Calculated properties

## reaction ScHCp2* → ScCp2* + H* on Al/Sc-terminated Al3Sc(111)
rev-vdW-DF2 results
transition-state Sc–H bond length for the bond being broken: 2.79 Å
magnitude of the imaginary frequency at the transition state in the rigid-slab approximation: 405 cm^-1
net Bader charge of the adsorbate at the transition state: -0.63 e
ZPE correction to the forward barrier: -0.04 eV